Simulation summary

monoclinic K2PbSiTe4(010) slab (C2/m, monoclinic), 6.3 Å thin film by PBE -> electron affinity (EA) 3.34 eV
GeBi2Te4 (R-3m), sheet, 2 layers by LDA -> electron affinity (EA) 4.35 eV
ilmenite MgTiO3(0001) slab, 13.9 Å thin film by HSEsol -> electron affinity (EA) 1.56 eV
beta-Ge3N4(0001) slab, 4.6 Å thin film by LDA -> electron affinity (EA) 5.94 eV
tetragonal ordered ZnSe0.8Te0.2(100) slab (I-4m2, tetragonal), 8.1 Å thin film by BLYP+D3(BJ) -> electron affinity (EA) 3.35 eV
orthorhombic ordered W0.5Mo0.5S2 (Pmmn, orthorhombic), freestanding sheet, 2 ML by HSE06@PBE -> electron affinity (EA) 3.74 eV
delta-GaSe (P6_3mc, hexagonal), freestanding sheet, layer number N = 1 by PBE+D3(BJ) -> electron affinity (EA) 3.80 eV; vs measured: GaSe (phase not stated): electron affinity 3.35 eV
InGa2AlSb4 (P3m1), (11-20) surface, 4.4 Å film by HSE06+D3(BJ) -> electron affinity (EA) 3.57 eV
rock-salt PbSe(001) slab (Fm-3m, cubic), 9.3 Å thin film by r²SCAN -> electron affinity (EA) 3.57 eV; vs measured: PbSe (Fm-3m): electron affinity 4.2 eV
rhombohedral Ga3AlP3As(11-20) slab (R3m, rhombohedral), 7.8 Å thin film by PBE -> electron affinity (EA) 4.08 eV
monoclinic ordered WS1.5Se0.5 (Pm, monoclinic), freestanding sheet, 2 ML by PBE+D3(BJ) (remark: doubtful) -> electron affinity (EA) 3.51 eV
ordered Hf0.5Ti0.5S2, freestanding sheet by PBE -> electron affinity (EA) 5.64 eV